Task: estimate the MACE-MPA-0 (machine-learned potential) result for Se substituting for Ge in chalcopyrite CdGeP2 in I-42d (1 in 8).
Answer: substitution energy 1.57 eV

Q: What does rev-vdW-DF2 give for the Al_Ge defect in Ru4Zn2GaGe in P4/mmm (on 1 of 4 sublattice sites) (remark: doubtful: it includes the strain energy of another functional's geometry)?
A: The substitution energy is -0.50 eV.

Q: What does HSE give for I substituting for Br in hexagonal LaBr3 in P63/m (1 in 18) (remark: doubtful: it includes the strain energy of another functional's geometry)?
A: The substitution energy is 0.71 eV.

Q: What does PET-OMAD-S (machine-learned potential) give for In substituting for Zn in Cu2ZnGeTe4 in I-4 (1 in 4)?
A: The substitution energy is 0.40 eV.

Task: estimate the HSE result for the In_Sn defect (next to 2 Si and 2 Sn) in ordered Sn0.25Ge0.1875Si0.5625 in Pm (on 1 of 8 sublattice sites) (remark: doubtful: it includes the strain energy of another functional's geometry).
Answer: substitution energy 0.58 eV

Q: What does TM give for the Nb_In defect (10-fold site) in InTe-I (on 1 of 16 sublattice sites) (remark: doubtful: it includes the strain energy of another functional's geometry)?
A: The substitution energy is 2.19 eV.

Q: What does LDA give for the In_Sn defect in Pb3SnSe2Te2 in P4mm (on 1 of 4 sublattice sites) (remark: doubtful: it includes the strain energy of another functional's geometry)?
A: The substitution energy is 0.21 eV.

Q: What does MACE-MPA-0 (machine-learned potential) give for Au substituting for Ni (10-fold site) in CoNi3GeSi3 in Pmm2 (1 in 12)?
A: The substitution energy is 1.77 eV.

Task: estimate the HSE result for the Sb_Sn defect in GeSi5C5Sn in Pm (on 1 of 4 sublattice sites) (remark: doubtful: it includes the strain energy of another functional's geometry).
Answer: substitution energy 1.22 eV

Q: What does LDA give for Co substituting for Ni in Y3NiAl3 in P-1 (1 in 4) (remark: doubtful: it includes the strain energy of another functional's geometry)?
A: The substitution energy is 0.21 eV.

Q: What does HSE give for the Rh_Co defect (site 2 of 3) in Y2FeCo3Si4 in P-4m2 (on 1 of 12 sublattice sites)?
A: The substitution energy is -1.57 eV.

Q: What does r²SCAN give for the Ta_Ti defect (next to 8 Fe) in Ti4Fe3Ni in Pmmm (on 1 of 16 sublattice sites)?
A: The substitution energy is 0.55 eV.

Task: estimate the PET-OMat-S (machine-learned potential) result for the Sn_Ga defect in ordered In0.5Ga0.25Al0.25N in P-42m (on 1 of 4 sublattice sites).
Answer: substitution energy 1.33 eV

Q: What does rVV10 give for the Zr_Mo defect in 2H-MoSe2 (on 1 of 8 sublattice sites)?
A: The substitution energy is -0.71 eV.

Task: estimate the WC result for the Au_Rh defect in Ru2RhAl3 in P4/mmm (on 1 of 4 sublattice sites) (remark: doubtful: it includes the strain energy of another functional's geometry).
Answer: substitution energy 0.98 eV

Q: What does GGA-PBEsol give for the Si_C defect (site 3 of 3) in Ti8C5 in R-3m (on 1 of 10 sublattice sites)?
A: The substitution energy is 3.62 eV.

Q: What does r2SCAN-L give for the Pb_As defect in ScPd4As2 in P4_2/mnm (on 1 of 8 sublattice sites) (remark: doubtful: it includes the strain energy of another functional's geometry)?
A: The substitution energy is 0.98 eV.

Q: What does PET-OMat-S (machine-learned potential) give for Au substituting for Zn (site 2 of 3) in Ba2Zn4In3Sn in P-4m2 (1 in 16)?
A: The substitution energy is -0.46 eV.

Task: estimate the HSE result for the Mo_Ti defect (14-fold site) in Ti3SiC in Cmcm (on 1 of 18 sublattice sites).
Answer: substitution energy 0.58 eV

Q: What does r²SCAN give for the In_Li defect in LiLa2FeO6 in R-3 (on 1 of 4 sublattice sites) (remark: not the ground state)?
A: The substitution energy is 1.15 eV.

Task: estimate the MACE-MPA-0 (machine-learned potential) result for Na substituting for Y in tetragonal YC2 in I4/mmm (1 in 8).
Answer: substitution energy 3.14 eV

Q: What does MACE-MPA-0 (machine-learned potential) give for the Hg_In defect in LaNi2In in Pmma (on 1 of 8 sublattice sites)?
A: The substitution energy is 0.17 eV.

Q: What does r²SCAN give for the Ta_Ge defect in β-MoGe2 in I4/mmm (on 1 of 18 sublattice sites)?
A: The substitution energy is 1.13 eV.

Q: What does GGA-PBEsol give for the Nd_La defect in LaCuO3 in Ama2 (on 1 of 6 sublattice sites)?
A: The substitution energy is -0.05 eV.

Task: estimate the r²SCAN result for the Pt_Ni defect in Cr2NiB2 in Immm (on 1 of 7 sublattice sites).
Answer: substitution energy 1.29 eV

Q: What does SCAN+rVV10 give for the Cu_Fe defect in FeAl2 in P4/mmm (on 1 of 8 sublattice sites) (remark: doubtful: it includes the strain energy of another functional's geometry)?
A: The substitution energy is 0.80 eV.

Task: estimate the HSE result for vanadium on the tantalum site in ZrTi2TaN4 in P2/m (on 1 of 4 sublattice sites).
Answer: substitution energy -1.00 eV

Q: What does GGA-PBEsol give for the Cd_Mo defect in bcc Mo (on 1 of 32 sublattice sites) (remark: doubtful)?
A: The substitution energy is 1.46 eV.

Task: estimate the mBEEF result for Co substituting for Sn in 2H-SnS2 in P-3m1 (1 in 9) (remark: doubtful: it includes the strain energy of another functional's geometry).
Answer: substitution energy 1.39 eV

Q: What does r²SCAN give for Bi substituting for As in BaZrAs2O8 in P-3 (1 in 6)?
A: The substitution energy is 3.81 eV.

Q: What does GAM give for the Se_P defect (site 2 of 2) in La4P3F in Cmmm (on 1 of 12 sublattice sites) (remark: doubtful: it includes the strain energy of another functional's geometry)?
A: The substitution energy is -0.91 eV.

Task: estimate the HSE result for the Ra_Cs defect in Cs2NaFeBr6 in I4/mmm (on 1 of 6 sublattice sites) (remark: not the ground state; doubtful: it includes the strain energy of another functional's geometry).
Answer: substitution energy -2.25 eV